Within r2SCAN meta-GGA, Nb13N16 [Pm-3n] is found to have a G-modulus of 158 GPa and a modulus of elasticity of 400 GPa. The (211) facet of cubic Sn₂Ru₈Ta₃Sc₃ [Pm3̄m, #221] was studied in r2SCAN+rVV10, where its work function Φ equals 4.12 eV. Within r2SCAN meta-GGA, a neutral silver vacancy (V_Ag) in orthorhombic Hg₂Mg₂Ag₂Tl₃NaS₁₀ [C222, #21] (under silver-rich conditions) is found to have a ΔEf of 1.49 eV. Within r2SCAN+rVV10, trigonal Ir₁₁La₄ [P3̄m1, #164] is found to have a mass per unit volume of 16.04 g/cc, an energy relative to the most stable decomposition products of 20 meV per atom, a cohesive energy of the solid of 7.29 eV per atom and a DOS at the Fermi level of 0.84 per eV per atom. Within r2SCAN meta-GGA, rhombohedral TiBaP₂ [R3̄m, #166] is found to have a total magnetic moment per atom of 0.00 μB per atom. Within r2SCAN meta-GGA, the (010) facet of orthorhombic Sn₃Ca₂Ba [Cmcm, #63] is found to have a specific surface energy of 0.28 J/m^2. Within r2SCAN meta-GGA, trigonal In₂Cu₃ [P3̄m1, #164] is found to have a bulk modulus B of 100 GPa. The (102) facet of tetragonal SnIn₂CrAs₄ [I4̄2m, #121] was studied in r2SCAN+rVV10, where its work function Φ equals 4.74 eV.